crystal	case	theory	remark	result
bare Cu(111) surface	MoO2Cl2 adsorbed on a full inhibitor layer of acetic acid (bound by AcOH → C2H3O2* + ½ H2; 6.7 per nm²), simulation cell cross-section 1.48 nm²	rev-vdW-DF2//r2SCAN+rVV10	not checked against measurements	molecular adsorption energy, E(surface + molecule) − E(surface) − E(molecule) -0.44 eV
single Br atom on a freestanding 1H-WS2 monolayer with one S vacancy in the top surface	-	transition-state theory on HSE06-D3(BJ) on r2SCAN+rVV10 geometries	not checked against measurements; bonds of the sheet break open; the atom probably desorbs more easily than it passes; rough, by a factor of ten or more; no tunnelling	log10 of the rate of crossing the barrier through the sheet in s⁻¹ (from where it lands from above, 25 °C) -134.9; log10 of the rate of crossing the barrier through the sheet in s⁻¹ (from where it lands from above, 400 °C) -52.9